Computed values

## reaction CCHCHCHCC* → CCHCHCHC* + C* on RuAl(110)
non-spin-polarized r2SCAN+rVV10//rev-vdW-DF2 results
remark: the same calculation in rev-vdW-DF2 missed its lab check; these minima needn't be the lowest
forward barrier from the local minimum just before the transition state: 0.408 eV
reverse barrier from the local minimum just after the transition state: 1.096 eV

## reaction AlH2Cl* → AlHCl* + H* on η2-CuAl(001)
non-spin-polarized r2SCAN+rVV10//rev-vdW-DF2 results
remark: the same calculation in rev-vdW-DF2 missed its lab check; these minima needn't be the lowest
forward barrier from the local minimum just before the transition state: 0.188 eV
reverse barrier from the local minimum just after the transition state: 0.082 eV

## elementary step Al(acac)(CH₃)* → Al(acac)* + CH₃* on a Pt(111) slab, acac: acetylacetonate
non-spin-polarized r2SCAN+rVV10//rev-vdW-DF2 results
remark: the same calculation in rev-vdW-DF2 missed its lab check; these minima needn't be the lowest
forward barrier from the local minimum just before the transition state: 0.137 eV
reverse barrier from the local minimum just after the transition state: 0.368 eV

## reaction Ta(CO)* → Ta* + CO* on ε-TaN(10-11)
non-spin-polarized r2SCAN+rVV10//rev-vdW-DF2 results
remark: the same calculation in rev-vdW-DF2 missed its lab check; these minima needn't be the lowest
forward barrier from the local minimum just before the transition state: 0.989 eV
reverse barrier from the local minimum just after the transition state: 0.301 eV

## the reaction cyclo[C(CH2CO)CHCHCHCH]* → cyclo[C(CH2C)CHCHCHCH]* + O* on Ir(100)
non-spin-polarized r2SCAN+rVV10//rev-vdW-DF2 results
remark: the same calculation in rev-vdW-DF2 missed its lab check; these minima needn't be the lowest
forward barrier from the local minimum just before the transition state: 0.883 eV
reverse barrier from the local minimum just after the transition state: 0.361 eV